- Cr1 Mo2 N4 Nb1 (P2/m, No. 10): DFT-PBE density of states within about 0.2 eV of the Fermi energy 0.534 states/eV per atom, spin polarization near E_F 1.83 %, largest local spin magnetic moment μ_spin 0.732 Bohr magnetons
- half-Heusler HfNiSi, +1.5% uniaxial strain along [001]: DFT-PBEsol (remark: without LO-TO splitting) ω_max(Γ) 312 1/cm
- La1 Mn1 Si2 (Cmcm, No. 63), -1% biaxial strain in the (010) plane: MACE-MPA-0 (machine-learned potential) strain energy 1.882 meV per atom, average in-plane stress (σ_xx + σ_yy)/2 (tensile > 0) -1.605 GPa
- Li1 Na1 Ni4 O6 (P-3m1, No. 164): DFT-r2SCAN density of states within about 0.4 eV of the Fermi energy 0.372 states/eV per atom, spin polarization near E_F 95.56 %, largest local spin magnetic moment μ_spin 1.340 Bohr magnetons
- Ga1 O4 Ta1 (Cmc2_1, No. 36), -2% biaxial strain in the (010) plane: DFT-PBE strain energy 6.318 meV per atom, average in-plane stress (σ_xx + σ_yy)/2 (tensile > 0) -3.821 GPa
- Co1 Ga10 Ho2 (I4/mmm, No. 139): DFT-PBE formation enthalpy -0.35 eV atom⁻¹
- Pb2HfTiO6 (P4/mmm): DFT-r2SCAN (remark: doubtful: it includes the strain energy of another functional's geometry) formation enthalpy -2.69 eV atom⁻¹
- Al3 As2 In1 P2 (Pmm2, No. 25), on the lattice of GaAl3P2As2: HSE06@PBE computed E_g^dir 1.994 eV
- Lu1 Mg3 (Pm-3m, No. 221): SevenNet-0 (machine-learned potential) formation enthalpy -0.01 eV atom⁻¹
- Co1 Fe2 Mn1 Ni8 (Pmm2, No. 25): DFT-PBEsol density of states within about 0.4 eV of the Fermi energy 0.849 states/eV per atom, spin polarization near E_F -37.12 %, largest local spin magnetic moment μ_spin 3.154 Bohr magnetons
- NiSnSe (P213), -1% biaxial strain in the (111) plane: DFT-PBE average volume per atom 18.8 A^3/atom
- Ca1 Ga2 P2 (P6_3/mmc, No. 194), +1.6% biaxial strain in the (0001) plane: CHGNet 0.3.0 (machine-learned potential) (remark: without LO-TO splitting) ω_max(Γ) 201 1/cm